PBEsol gives a Pb atom occupying an Al lattice site (site 1 of 3) in Sr₂Ag₃ZnAl₄ [P-4m2] (12.5% Pb doping) a lattice constant a of 4.437 Å, a lattice constant c of 11.05 Å, a mean distance from the doped site to its 4 nearest neighbours of 2.838 Å and a change in volume per atom of 2.905 %.

PBEsol predicts that FeZn [P4/mmm] has a lattice constant a of 2.526 Å, a lattice constant c of 3.765 Å, a density of 8.383 g/cm³, a mean distance to the nearest neighbour of 2.526 Å and a shortest distance between two atoms of 2.526 Å.

r²SCAN predicts that TaRhCoZn [F-43m] has a lattice constant a of 6.049 Å.

r²SCAN predicts that Br substituting for O in infinite-layer SrCuO2 [P4/mmm] (1 in 16) has a lattice constant a of 3.997 Å, a lattice constant c of 3.482 Å, a mean distance from the doped site to its 2 nearest neighbours of 2.228 Å and a change in volume per atom of 5.702 %.

PBEsol predicts that V₂AgO₆ [P-1] has a lattice constant a of 3.611 Å, a lattice constant b of 5.137 Å, a lattice constant c of 6.916 Å, a density of 4.213 g/cm³, a mean distance to the nearest neighbour of 1.754 Å and a shortest distance between two atoms of 1.656 Å.

r²SCAN gives Cd at a substitutional site in BC8 elemental silicon (1/64 substitution) a lattice constant a of 6.656 Å, a mean distance from the doped site to its 4 nearest neighbours of 2.616 Å and a change in volume per atom of 0.418 %.

PBEsol gives Ga₄AlSb₅ [Cm] a lattice constant a of 7.507 Å, a lattice constant b of 4.334 Å and a lattice constant c of 17.82 Å.

r²SCAN gives Sc2FePt [Fm-3m] a lattice constant a of 6.385 Å.

r²SCAN gives a Sb atom occupying a Cd lattice site (next to 4 Te) in Cd₄STe₃ [Pmm2] (1/16 substitution) a lattice constant a of 4.497 Å, a lattice constant b of 9.174 Å, a lattice constant c of 6.391 Å, a mean distance from the doped site to its 4 nearest neighbours of 3.039 Å and a change in volume per atom of 1.428 %.

PBEsol gives P substituting for O (next to 5 Li and 1 U) in Li4UO5 [I4/m] (1 in 20) a lattice constant a of 6.860 Å, a lattice constant c of 4.405 Å, a mean distance from the doped site to its 6 nearest neighbours of 2.441 Å and a change in volume per atom of 5.214 %.

r²SCAN gives a Cl atom occupying a Br lattice site (next to 1 Mn) in Rb₂MnBr₄ [I4/mmm] (1/16 substitution) a lattice constant a of 5.333 Å, a lattice constant c of 16.88 Å, a mean distance from the doped site to its nearest neighbour of 2.481 Å and a change in volume per atom of -0.540 %.

r2SCAN+D3(BJ) predicts that a Sn atom occupying a Se lattice site in 2H-tungsten(IV) selenide (1/16 substitution) has a lattice constant a of 3.286 Å, a lattice constant c of 13.41 Å, a mean distance from the doped site to its 3 nearest neighbours of 2.924 Å and a change in volume per atom of 1.828 %.

r²SCAN gives Zn substituting for Ga (site 2 of 2) in InGaAl2Sb4 [Amm2] (1 in 4) a lattice constant a of 4.408 Å, a lattice constant b of 8.822 Å, a lattice constant c of 25.12 Å, a mean distance from the doped site to its 4 nearest neighbours of 2.644 Å and a change in volume per atom of -0.286 %.

PBEsol gives Pb2CdS2Se [I4/mmm] a lattice constant a of 4.128 Å and a lattice constant c of 17.33 Å.

r²SCAN gives a Mg atom occupying a Sc lattice site in NiAs-type scandium monotelluride (25% Mg doping) a lattice constant a of 4.194 Å, a lattice constant c of 6.815 Å, a mean distance from the doped site to its 6 nearest neighbours of 2.951 Å and a change in volume per atom of 0.590 %.

r²SCAN predicts that In₃GaAs₂Sb₂ [Pmm2] has a lattice constant a of 4.394 Å, a lattice constant b of 4.410 Å, a lattice constant c of 12.48 Å, a density of 5.544 g/cm³, a mean distance to the nearest neighbour of 2.669 Å and a mean distance from Sb to its 4 nearest neighbours of 2.763 Å.

r²SCAN predicts that Zr₂AgS₄ [I4₁/amd] has a lattice constant a of 7.583 Å and a lattice constant c of 10.72 Å.

HSE06 gives Cd substituting for Sn in Sn6SiO8 [I-4m2] (1 in 12) a lattice constant a of 7.427 Å, a lattice constant c of 9.822 Å, a mean distance from the doped site to its 2 nearest neighbours of 2.175 Å and a change in volume per atom of -3.087 %.

r²SCAN gives a Cl atom occupying a Se lattice site (site 2 of 2) in Na₂PdSe₂ [Cmc2₁] (12.5% Cl doping) a lattice constant a of 3.722 Å, a lattice constant b of 10.60 Å, a mean distance from the doped site to its 2 nearest neighbours of 2.658 Å and a change in volume per atom of -0.403 %.

r²SCAN gives Mo substituting for W in MgWRh6 [P4/mmm] (1 in 4) a lattice constant a of 5.437 Å, a lattice constant c of 3.816 Å, a mean distance from the doped site to its 12 nearest neighbours of 2.693 Å and a change in volume per atom of -0.050 %.

r²SCAN gives BaSrAu₄ [P6/mmm] a lattice constant a of 4.806 Å, a lattice constant c of 8.039 Å, a density of 10.46 g/cm³, a mean distance to the nearest neighbour of 2.993 Å and a shortest distance between two atoms of 2.775 Å.

HSE06 predicts that Ga₃AlAs₄ [Fmm2] has a lattice constant a of 8.038 Å, a lattice constant b of 8.042 Å, a lattice constant c of 11.36 Å, a density of 4.848 g/cm³, a mean distance to the nearest neighbour of 2.459 Å and a mean distance from Ga to its 4 nearest neighbours of 2.462 Å.

r²SCAN predicts that a Sn atom occupying a W lattice site in tungsten diarsenide [C2/m] (25% Sn doping) has a lattice constant a of 9.372 Å, a lattice constant b of 3.691 Å, a lattice constant c of 7.640 Å, a mean distance from the doped site to its 11 nearest neighbours of 3.039 Å and a change in volume per atom of 9.153 %.

HSE06 predicts that Na₂Pb₂S₃ [C2/m] has a lattice constant a of 14.06 Å, a lattice constant b of 4.304 Å, a lattice constant c of 7.130 Å, a density of 4.565 g/cm³, a mean distance to the nearest neighbour of 2.683 Å and a β of the conventional cell of 110.3 °.